First-principles data

Compound; Space group; Case; Functional; Remark; Result
Si(110):H with one Si–H bond per top-layer atom; -; reaction Si2H6 → SiH2(SiH3)* + H* (opening one of the surface's Si-Si bonds), simulation cell cross-section 1.25 nm²; ωB97M-V//r2SCAN+rVV10; not checked against measurements; ΔE_rxn (separated reactants → adsorbed products) 0.69 eV
Ir(MeCp)(chd) adsorbed on Ir(111) precovered with 5.6 NH per nm²; -; 1.61 nm² cell, chd: 1,3-cyclohexadiene; optB88-vdW//rev-vdW-DF2; "the same calculation in rev-vdW-DF2 missed its lab check on clean surfaces; the layer has a lower arrangement that the search missed; the search may have missed a lower arrangement of the layer; it binds differently on the clean surface"; ΔΔE_ads vs. clean surface (positive = weaker binding) 0.06 eV
O vacancy near the amorphous HfO2/amorphous Al2O3 interface; -; within a-Al2O3, 3.1 Å beyond interface 2, first shell of 3 Al; HSE06; "one site in one model; the defect moves or rebonds away from this site"; "net spin polarization N↑ − N↓ in charge state +2 0.00 Bohr magnetons; shortest Al···Al separation across the vacancy, charge state +2 3.05 angstrom"
the gas-phase dissociation SiF2(NCO)⁺ → SiF(NCO)⁺ + F; -; -; ωB97M-V//ωB97X-D3(BJ); not checked against measurements; 0 K dissociation energy 6.15 eV
Pca2_1 HfO2 (111) slab in vacuum (5 cation layers); -; polar axis c, with 1 × (O²⁻ added on the positive face and O²⁻ taken off on the negative face) per 45 Å² cell; r2SCAN+rVV10; "not checked against measurements; the k-mesh can miss a band edge"; "Eea relative to the bulk conduction-band edge (positively polarised face) 1.88 eV; bulk-referenced electron affinity (negative polarization face) 1.03 eV"
hexagonal zirconium boride (ZrB2); P6/mmm, no. 191; AlB2 structure, sheared on the (11-22) plane in the [11-2-3] direction, all other stresses zero; RPBE; -; "shear stress based on instantaneous area at a shear strain γ of 1.4% 2.48 GPa; shear stress based on instantaneous area at a shear strain γ of 3.5% 6.18 GPa; shear stress based on instantaneous area at a shear strain γ of 7% 12.1 GPa; shear stress based on instantaneous area at a shear strain γ of 10.5% 17.7 GPa; shear stress based on instantaneous area at a shear strain γ of 14% 23.0 GPa; shear stress based on instantaneous area at a shear strain γ of 17.5% 28.2 GPa"
the gas-phase ion-pair formation e⁻ + ZrMe4 → ZrMe3⁺ + CH3⁻ + e⁻; -; -; ωB97M-V//ωB97X-D3(BJ); not checked against measurements; thermochemical reaction threshold ΔE(0 K) 9.46 eV
gas-phase reaction SiH2I2 + HF → SiH2FI + HI; -; -; ωB97M-V//PBE0-D3(BJ); -; "heat of reaction at 298 K (ΔH, negative if exothermic) -54.8 kJ mol⁻¹; reaction Gibbs free energy at 298 K and 1 bar -57 kJ mol⁻¹; reaction Gibbs free energy at 500 K and 1 bar -59 kJ mol⁻¹; reaction Gibbs free energy at 700 K and 1 bar -61 kJ mol⁻¹"
cubic Rh; Fm-3m, no. 225; interstitial B (B_i) diffusion, at the highest-energy saddle point for 3D diffusion, B coordinated by 4 Rh; r2SCAN; -; "q_Bader(B) 0.89 e; QTAIM atomic basin volume of B 4.6 Å3"
the first transition state in the aqueous cleavage of the Si-C bond of SiF3-CH3 (a cluster model of a low-k organosilicate) by HF; -; "2 further explicit waters, etchant at 1 mol/L, associative path; at this point: Si-F forms and H transfer"; B3LYP-D4/C-PCM; -; "Si–C(leaving group) distance 1.835 angstrom; imaginary frequency magnitude 250 cm^-1; bond-forming Si–F distance 2.215 angstrom; attack angle relative to the bond to the leaving group 82 deg"
Co at the [1-210](10-13) STGB in hcp Ru (tilt axis [1-210], boundary plane (10-13)); -; replacing Ru at the most compressed boundary site, coverage of one solute atom per 0.67 nm²; r2SCAN; this method missed its lab check; E_seg vs. substitutional solute in bulk Ru (E_seg < 0: segregation favored) -0.32 eV
gas-phase dissociation InH3(NHMe2) → InH2(NHMe2) + H; -; -; r2SCAN-D4//ωB97X-D3(BJ); not checked against measurements; 0 K bond dissociation energy 3.06 eV